1. [Ru(OH)(H2O)5]²⁺ dissolved in water, geometry: octahedral, multiplicity: 2: B3LYP-D4/C-PCM with 12 explicit outer waters average Ru–OH bond length 1.973 Å, mean Ru–O(H2O) bond length 2.082 Å, average number of HBs donated to the outer solvating waters 10.3, mean number of hydrogen bonds donated to the solute by outer-shell water molecules 2.7